Computed values

Within RPBE//r2SCAN+rVV10, the etch step *TaOF2 + *F → TaOF3(g) (the Ta is an adatom, and takes F from the terrace) on Ta(110) + 3.3 F nm⁻² (terrace) (1.23 nm² surface cell) (remark: not checked against measurements; its electronic state is in doubt) is found to have an activation barrier of 0.70 eV and an overall barrier (largest rise from any state to a later one, desorption included) of 1.94 eV.

Within rev-vdW-DF2//r2SCAN+rVV10, the reaction Si-H* + SiH3Me → Si-SiH2Me* + H2 (SiH3Me = methylsilane) on Si0.5Ge0.5(100)-(2×1), with one H on each dimer atom (1.22 nm² cell) (remark: r2SCAN+rVV10 missed its lab check on barriers; one random arrangement of the alloy; other bonds change too) is found to have an activation barrier (from the adsorbed state) of 2.02 eV and a transition-state energy (relative to the separated reactants) of 1.76 eV.

The etch step (*Si)2(*SiH)Si(OH) + HF(g) → (*Si)(*SiH)SiF(OH) + *SiH (HF breaking the Si-Si back bond) on Si(100)-(2×1), with one OH and one H on each dimer, and every OH on the same side of the row (1.18 nm² cell) was studied in RPBE//r2SCAN+rVV10 (remark: r2SCAN+rVV10 missed its lab check on barriers), where its activation barrier (from the adsorbed state) equals 1.92 eV, its transition-state energy (relative to the separated reactants) equals 1.54 eV and its reverse barrier equals 1.84 eV.

Within HSE06-D3(BJ)//r2SCAN+rVV10, the etch step (*O)2SiF(OH) + HF(g) + NH3(g) → (*O)SiF2(OH) + *OH + NH3(g) (HF breaking the Si-O back bond, with NH3 as the proton's relay) on a-SiO₂, surface OH number density = 4.1 per nm² (starting geometry around one Si atom: Si-F bond of 1.59 Å, Si-O bonds of 1.59, 1.61 and 1.63 Å, in a cell of 1.45 nm²) (remark: r2SCAN+rVV10 missed its lab check on barriers; one patch of a glass that a learned potential made; one site of one small amorphous model; the reference surface relaxed to a lower form; the surface is metastable, as it has a lower form) is found to have an activation barrier (from the adsorbed state) of 0.56 eV, a transition-state energy (relative to the separated reactants) of -0.91 eV and a reverse barrier (from an intermediate) of 0.33 eV.

The ligand transfer O* + NbCl5 → O-NbCl4* + Cl*, which hands Cl to a top Al atom (originally bonded to 3 O) on bare α-Al2O3(0001) (1.37 nm² cell) was studied in HSE06-D3(BJ)//r2SCAN+rVV10 (remark: not checked against measurements; a higher saddle may lie on the way), where its activation barrier (from the adsorbed state) equals 0.12 eV, its transition-state energy (relative to the separated reactants) equals -3.17 eV, its reverse barrier equals 0.63 eV and its overall barrier (largest rise from any state to a later one) equals 0.12 eV.

Within optB88-vdW//r2SCAN+rVV10, the reaction SiH3(NiPr2) → SiH3* + NiPr2* (SiH3(NiPr2) = (diisopropylamino)silane) on pristine W(110) (1.13 nm² supercell) (remark: r2SCAN+rVV10 missed its lab check on barriers) is found to have an activation barrier (from the adsorbed state) of 0.59 eV and a transition-state energy (relative to the separated reactants) of -2.41 eV.

The reaction HfCpCl3 → Hf(C5H5)Cl2* + Cl* (HfCpCl3 = trichloro(cyclopentadienyl)hafnium) on amorphous WO₃, OH coverage 4.1 nm⁻² (native WOx model) (1.46 nm² supercell) was studied in rev-vdW-DF2//r2SCAN+rVV10 (remark: r2SCAN+rVV10 missed its lab check on barriers; one patch of a glass that a learned potential made), where its activation barrier (from the adsorbed state) equals 1.09 eV and its transition-state energy (relative to the separated reactants) equals 0.09 eV.

The reaction O-H* + HfCp2Cl2 → O-Hf(C5H5)2Cl* + HCl (HfCp2Cl2 = dichlorobis(cyclopentadienyl)hafnium) on β-Si₃N₄(0001) with mixed OH/NH termination (6.0 and 6.0 groups per nm², respectively) (1.50 nm² supercell) was studied in HSE06-D3(BJ)//r2SCAN+rVV10 (remark: r2SCAN+rVV10 missed its lab check on barriers; the saddle may be that of another motion; the slab has a lower form), where its activation barrier (from the adsorbed state) equals 0.86 eV and its transition-state energy (relative to the separated reactants) equals -0.02 eV.